DFT results

At the RPBE + transition-state theory with r2SCAN vibrations level, Al3Zr (Pm-3m) (0.2 at.% excess Al) (remark: the same calculation in r2SCAN missed its lab check on diffusion in compounds; a lower path may exist) shows a diffusion activation energy Q of Zr for net transport, not tracer diffusion, at 300 °C of 3.15 eV, a log₁₀(D / cm² s⁻¹) for net Zr transport at 100 °C (non-tracer) of -40.5, a log₁₀(D / cm² s⁻¹) for net Zr transport at 300 °C (non-tracer) of -26.2 and a log₁₀(D / cm² s⁻¹) for net Zr transport at 400 °C (non-tracer) of -22.1. According to RPBE + transition-state theory with r2SCAN vibrations, ZrSi2 (zirconium disilicide) (No. 63) (stoichiometric crystal) (remark: the same calculation in r2SCAN missed its lab check on diffusion in compounds; a lower path may exist) has an Arrhenius activation energy of the b-axis net-transport diffusion coefficient (not the tracer one) of Zr at 300 °C of 6.28 eV, a log10 of the mass-transport (non-tracer) diffusion coefficient of Zr along the b axis in cm²/s at 100 °C of -83.4, a log10 of the mass-transport (non-tracer) diffusion coefficient of Zr along the b axis in cm²/s at 300 °C of -53.7 and a log10 of the mass-transport (non-tracer) diffusion coefficient of Zr along the b axis in cm²/s at 400 °C of -45.5. According to PBEsol + transition-state theory with r2SCAN vibrations, ZrSi (zirconium monosilicide) (No. 63) (0.2 at.% excess Si) (remark: the same calculation in r2SCAN missed its lab check on diffusion in compounds; a lower path may exist) has an activation energy for net-transport (not tracer) diffusion of Zr along the a axis at 300 °C of 3.49 eV, a log₁₀(D_a / cm² s⁻¹) for net Zr transport at 100 °C (non-tracer) of -52.6, a log₁₀(D_a / cm² s⁻¹) for net Zr transport at 300 °C (non-tracer) of -36.2 and a log₁₀(D_a / cm² s⁻¹) for net Zr transport at 400 °C (non-tracer) of -31.6.